First-principles data

A neutral Zn antisite on the Bi site (Zn_Bi) in Ti6ZnBi [Pm-3, cubic] (32-atom supercell, elemental reference states) was studied in rVV10 (remark: doubtful: it includes the strain energy of another functional's geometry), where its formation energy equals -0.72 eV. A neutral native P interstitial (P_i) in In2Al2N3P [Pm, monoclinic] (32-atom supercell, elemental reference states) was studied in r2SCAN+SOC (remark: doubtful: it includes the strain energy of another functional's geometry), where its formation energy equals 2.88 eV. Within r2SCAN+rVV10, a neutral Te vacancy (site 1 of 2) in HgZnTe2 [Pna21] (32-atom cell, from the pure elements) (remark: doubtful: it includes the strain energy of another functional's geometry) is found to have a formation energy of 1.95 eV. A neutral O interstitial defect (O_i) in ordered GaP0.8Sb0.2 [I-4, tetragonal] (30-atom supercell, elemental reference states) was studied in PBEsol+D3(BJ) (remark: doubtful: it includes the strain energy of another functional's geometry), where its formation energy equals -1.49 eV. Within DFT (r2SCAN), a neutral Ga-on-P antisite (site 1 of 4) in Ga5Al2P4Sb3 [Cm] (42-atom cell, from the pure elements) is found to have a formation energy of 2.20 eV. Within DFT (r2SCAN), a neutral Ti vacancy in TiMo3 [Cmmm] (36-atom cell, Mo-rich) is found to have a formation energy of 2.80 eV. Within DFT (PBEsol), a neutral Ge antisite on the Ni site (Ge_Ni) in Pd3Ni3Ge2Si [P31m, trigonal] (27-atom supercell, elemental reference states) is found to have a formation energy of 2.50 eV. A neutral vacancy on the Sc sublattice (V_Sc) (site 1 of 5) in MgSc14Hf [P4/mmm, tetragonal] (32-atom supercell, elemental reference states) was studied in DFT (r2SCAN), where its formation energy equals 1.87 eV. Within hybrid DFT (HSE06), a neutral Zn antisite on the Rh site (Zn_Rh) (4-fold site) in La2Rh3ZnGe4 [P-4m2, tetragonal] (30-atom supercell, elemental reference states) (remark: doubtful: it includes the strain energy of another functional's geometry) is found to have a formation energy of 0.39 eV. A neutral Cu interstitial defect (Cu_i) in La3Si2N3O4 [I-4m2, tetragonal] (60-atom supercell, elemental reference states) was studied in DFT (r2SCAN), where its formation energy equals 5.42 eV. Within PET-MAD-S 1.6 (machine-learned potential), a neutral Zn antisite on the Ga site (Zn_Ga) (site 2 of 3) in Ca2Zn3Ga4Al [P-4m2, tetragonal] (40-atom supercell, elemental reference states) is found to have a formation energy of 0.24 eV. Within DFT (PBEsol), a neutral C interstitial in Zr4NbN5 [R-3m] (30-atom cell, from the pure elements) is found to have a formation energy of 4.25 eV.